Simulation summary

Si-I, Zn–H complex (Zn$_{\mathrm{Si}}$–H$_{\mathrm{i}}$), charge 0, spin 1/2, about C1 symmetry, nucleus: Zn with 1 H at 1.75 Å and 3 Si at 2.33 to 2.39 Å, part of the defect, 2.39 Å from the atom with the most spin / PBEsol on HSE06 geometries (remark: probably depends on the cell's size) / net unpaired spin inside the atomic Voronoi polyhedron: 0.071 electrons
monoclinic HfO$_{2}$ (P2$_{1}$/c), C–C complex (C$_{\mathrm{O}}$–C$_{\mathrm{O}}$), charge +1, spin 1/2, on the O site with 3 Hf at a mean 2.08 Å and the O site with 3 Hf at a mean 2.08 Å, about C1 symmetry, nucleus: Hf with 5 O at 2.08 to 2.18 Å and 2 C at 2.22 to 2.29 Å, 2.29 Å from the atom with the most spin / r2SCAN on HSE06 geometries / net unpaired spin inside the atomic Voronoi polyhedron: 0.163 electrons
beta-CSi, O–vacancy complex (O$_{\mathrm{C}}$–Va$_{\mathrm{C}}$), 3C polytype, charge +1, spin 1/2, about Cs symmetry, nucleus: Si with 3 C at 1.87 to 1.91 Å and 1 Si at 2.63 Å, with the most spin, mean of 2 alike / r2SCAN on HSE06 geometries / net unpaired spin inside the atomic Voronoi polyhedron: 0.222 electrons
quartz (O$_{2}$Si) (P3$_{2}$21), B–Ge complex (B$_{\mathrm{Si}}$–Ge$_{\mathrm{Si}}$), charge +1, spin 1, about C1 symmetry, nucleus: Si with 4 O at 1.59 to 1.69 Å, 1.69 Å from the atom with the most spin / DD-PBE0 on HSE06 geometries (remark: HSE06, which gave the structure, may spread the hole too far) / net unpaired spin inside the atomic Voronoi polyhedron: -0.009 electrons